crystal & space group & system & method & Ta magnetic moment in the lowest-energy configuration [μ_B] \\
\hline
IrAl & #221 & vacancy-assisted tantalum migration, substitutional on the Ir site, paired with V_Ir & PBEsol on r2SCAN geometries & 0 \\